formula; space group; case; theory; near-Fermi-level density of states (DOS, window half-width ≈ 0.2 eV) [states/eV per atom]
NbBSi2; R3m; (11-20) facet, 6.2 Å thick; DFT (PBE); 0.279